Computed values

When Zr migration by the interstitial mechanism in monoclinic HfO2 in P21/c (path: the lowest for long-range travel along one line, charge +2) is calculated with r2SCAN (remark: a rival form or path lies close; not checked against measurements), the migration barrier at a hydrostatic volume change of -1.5% is 2.572 eV, the migration barrier at a hydrostatic volume change of +1.5% is 2.178 eV, the migration barrier at -2% biaxial strain in the (001) plane is 2.506 eV, the migration barrier at +2% biaxial strain in the (001) plane is 2.199 eV, the migration barrier at -1% strain under uniaxial stress along [100] is 2.399 eV and the migration barrier at +1% strain under uniaxial stress along [100] is 2.348 eV.
We ran r2SCAN on Ti migration by the interstitial mechanism in 3C-SiC in F-43m (path: the lowest for long-range travel, charge +4) (remark: not checked against measurements) and found that its migration barrier at a hydrostatic volume change of -1.5% is 3.495 eV, its migration barrier at a hydrostatic volume change of +1.5% is 3.470 eV, its migration barrier at -2% biaxial strain in the (001) plane in the most favourable orientation is 3.473 eV, its migration barrier at +2% biaxial strain in the (001) plane in the most favourable orientation is 3.431 eV, its migration barrier at -1% strain under uniaxial stress along [110] in the most favourable orientation is 3.403 eV and its migration barrier at +1% strain under uniaxial stress along [110] in the most favourable orientation is 3.392 eV.
We ran r2SCAN on interstitial chlorine (Cl_i) diffusion in theta-Al2O3 (path: the lowest for long-range travel along one line, charge -1) (remark: a rival form or path lies close; not checked against measurements) and found that its migration barrier at a hydrostatic volume change of -1.5% is 0.460 eV, its migration barrier at a hydrostatic volume change of +1.5% is 0.424 eV, its migration barrier at -2% biaxial strain in the (001) plane is 0.889 eV, its migration barrier at +2% biaxial strain in the (001) plane is 0.084 eV, its migration barrier at -1% strain under uniaxial stress along [100] is 0.627 eV and its migration barrier at +1% strain under uniaxial stress along [100] is 0.251 eV.
We ran r2SCAN on interstitial nickel (Ni_i) diffusion in β-Ga2O3 (path: the lowest for long-range travel along one line, charge +2) (remark: a rival form or path lies close; the supercell may bias an open shell's anisotropy; not checked against measurements) and found that its migration barrier at a hydrostatic volume change of -1.5% is 0.469 eV, its migration barrier at a hydrostatic volume change of +1.5% is 0.602 eV, its migration barrier at -2% biaxial strain in the (001) plane is 0.777 eV, its migration barrier at +2% biaxial strain in the (001) plane is 0.424 eV, its migration barrier at -1% strain under uniaxial stress along [100] is 0.580 eV and its migration barrier at +1% strain under uniaxial stress along [100] is 0.493 eV.
We ran r2SCAN on interstitial fluorine (F_i) diffusion in Si (path: the lowest for long-range travel, charge -1) (remark: this method missed its lab check) and found that its migration barrier at a hydrostatic volume change of -1.5% is 0.615 eV, its migration barrier at a hydrostatic volume change of +1.5% is 0.605 eV, its migration barrier at -2% biaxial strain in the (001) plane in the most favourable orientation is 0.607 eV, its migration barrier at +2% biaxial strain in the (001) plane in the most favourable orientation is 0.589 eV, its migration barrier at -1% strain under uniaxial stress along [110] in the most favourable orientation is 0.574 eV and its migration barrier at +1% strain under uniaxial stress along [110] in the most favourable orientation is 0.569 eV.